Simulation summary

Within GGA-PBEsol, the (112̄0) face of CuAl₂SiN₄ (#187) (t_film = 6.3 Å) is found to have a surface energy σ of 1.83 J/m².

The (101̄0) face of ZrHfC₂ (#166) (t_film = 5.7 Å) was studied in GGA-PBEsol, where its surface energy σ equals 4.04 J/m².

Within GGA-PBE, the (010) face of iron diarsenide (#58) (t_film = 11.7 Å) (remark: doubtful) is found to have a surface energy σ of 1.30 J/m².

Within GGA-PBEsol, the (100) face of NaAlGe (#129) (t_film = 10.4 Å) is found to have a surface energy σ of 0.64 J/m².

The (112̄0) face of Cd₂Zn₃S₃Te₂ (#160) (t_film = 8.2 Å) was studied in SevenNet-l3i5 (machine-learned potential), where its surface energy σ equals 0.14 J/m².

The (112̄0) face of B₃P₂Sb (#156) (t_film = 5.1 Å) was studied in PET-OMAD-S (machine-learned potential), where its surface energy σ equals 1.44 J/m².

The (100) surface of Ni2InBi (Pmn21) (6.0 Å film) was studied in GGA-PBEsol, where its surface energy σ equals 1.09 J/m².

Within GGA-PBE, the (100) face of YAgTe₂ (#113) (t_film = 6.9 Å) (remark: doubtful: it includes the strain energy of another functional's geometry) is found to have a surface energy σ of 0.29 J/m².

Experiment gives Ti (P63/mmc) a mean surface energy of 1.7 J/m². Within PET-OMat-S (machine-learned potential), the (101̄0) face of α-titanium (t_film = 12.7 Å) is found to have a surface energy σ of 1.81 J/m².

Within GGA-PBEsol, the (110) face of ditantalum nitride (#141) (t_film = 7.7 Å) is found to have a surface energy σ of 3.32 J/m².

The (0001) face of tellurium (#152) (t_film = 8.0 Å) was studied in r²SCAN, where its surface energy σ equals 0.57 J/m².

The (11-20) surface of FeNiSe2 (P-3m1) (5.4 Å film) was studied in GGA-PBE (remark: doubtful: it includes the strain energy of another functional's geometry), where its surface energy σ equals 0.45 J/m².

Within PET-MAD-S 1.6 (machine-learned potential), the (112̄0) face of ZnInAlS₄ (#160) (t_film = 4.0 Å) is found to have a surface energy σ of 0.35 J/m².

Within GGA-PBEsol, the (010) surface of In2GaPAs2 (Imm2) (8.3 Å film) is found to have a surface energy σ of 0.62 J/m².

The (110) face of Mg₃ZnS₄ (#123) (t_film = 10.2 Å) was studied in MACE-MPA-0 (machine-learned potential), where its surface energy σ equals 0.34 J/m².

Within r²SCAN, the (010) face of Ni₃Te₂ (#11) (t_film = 3.7 Å) (remark: doubtful: it includes the strain energy of another functional's geometry) is found to have a surface energy σ of 0.78 J/m².

Within r²SCAN+D3(BJ), the (112̄0) face of NaAuSe (#194) (t_film = 4.4 Å) is found to have a surface energy σ of 0.52 J/m².

Within LDA, the (100) face of YAlGe (#63) (t_film = 8.1 Å) (remark: doubtful: it includes the strain energy of another functional's geometry) is found to have a surface energy σ of 1.38 J/m².

The (112̄0) face of MgZnO₂ (#156) (t_film = 4.9 Å) was studied in SevenNet-l3i5 (machine-learned potential), where its surface energy σ equals 1.13 J/m².

The (010) face of GaAl₂P₃ (#44) (t_film = 5.8 Å) was studied in PET-OMAD-S (machine-learned potential), where its surface energy σ equals 1.09 J/m².

The (100) face of Hf₄CN₂ (#119) (t_film = 6.8 Å) was studied in PET-OMAD-S (machine-learned potential), where its surface energy σ equals 1.64 J/m².

The (111) face of L12 HfRh₃ (t_film = 6.7 Å) was studied in GGA-PBEsol, where its surface energy σ equals 2.49 J/m².

Within optB86b-vdW, the (010) face of TaWSi₄ (#65) (t_film = 8.0 Å) (remark: doubtful: it includes the strain energy of another functional's geometry) is found to have a surface energy σ of 2.42 J/m².

The (010) face of TiAlAs (#43) (t_film = 6.7 Å) was studied in GGA-PBE, where its surface energy σ equals 1.49 J/m².

The (112̄0) face of CdSnMoO₆ (#149) (t_film = 10.7 Å) was studied in revTPSS (remark: doubtful: it includes the strain energy of another functional's geometry), where its surface energy σ equals 0.82 J/m².

Within PET-OMAD-S (machine-learned potential), the (010) surface of Hg6SeTe5 (Cm) (13.7 Å film) is found to have a surface energy σ of 0.15 J/m².

The (110) surface of orthorhombic CrVO4 (Cmcm) (13.9 Å film) was studied in PET-OMat-S (machine-learned potential), where its surface energy σ equals 1.64 J/m².

Within MACE-MPA-0 (machine-learned potential), the (11-20) surface of BaAgAs (P63/mmc) (9.0 Å film) is found to have a surface energy σ of 0.68 J/m².

Within r²SCAN, the (010) face of strontium sulfite (#11) (t_film = 13.1 Å) is found to have a surface energy σ of 0.65 J/m².

The (010) face of Y₂AlSnSi₂ (#12) (t_film = 6.2 Å) was studied in GGA-PBE (remark: doubtful: it includes the strain energy of another functional's geometry), where its surface energy σ equals 0.88 J/m².

The (101) surface of φ-AgIn2 (I4/mcm) (11.2 Å film) was studied in PET-MAD-S 1.6 (machine-learned potential), where its surface energy σ equals 0.56 J/m².

Within GGA-PBE, the (110) face of LiBeIrCu (#216) (t_film = 3.9 Å) (remark: doubtful: it includes the strain energy of another functional's geometry) is found to have a surface energy σ of 1.37 J/m².